compound	space group	case	method	remark	result
Al(CH3)3 on acac-precovered Rh(111) (1.3 acac/nm²)	-	1.57 nm² cell, acac: acetylacetonate	r²SCAN+rVV10//rev-vdW-DF2	the same calculation in rev-vdW-DF2 missed its lab check on clean surfaces; the slab's lower magnetic state isn't used	chemisorption or physisorption energy (negative if bound) -2.58 eV
amorphous In-Ga-Zn-O (In:Ga:Zn = 2:1:1)	-	O atom (neighbours Ga at 1.82 Å (which has 4 O), Zn at 2.08 Å (4 O), Zn at 2.09 Å (4 O), In at 2.26 Å (4 O); 2.1 Å from the defect) at an O vacancy (charge 0; the missing O was bonded to 1 In and 2 Ga; nearest metals In at 1.6 Å, Ga at 1.7 Å, Ga at 2.2 Å, Zn at 3.4 Å and Zn at 3.5 Å)	HSE06 on r²SCAN geometries	such values missed their lab check; a learned potential made the glass	¹⁷O quadrupolar coupling constant C_Q 2.55 MHz; electric-field-gradient (EFG) asymmetry η 0.79
NbAl3	I4/mmm, No. 139	P interstitial migration, highest saddle point for 3D diffusion, P coordinated by 4 Al and 2 Nb, host Al displaced from lattice sites	r2SCAN	-	q_Bader(P) -2.54 e; volume of the P atom's Bader basin 22.2 Å3
amorphous phase of GeS2	-	one HF molecule, most stable location in one simulation box, center-to-nearest-atom distance in undisturbed glass: 3.19 Å, shortest contact: H···S 2.21 Å	rev-vdW-DF2 on r²SCAN+rVV10 geometries	not checked against measurements; a learned potential made the glass	solution energy (relative to the free gas, negative if bound) -0.44 eV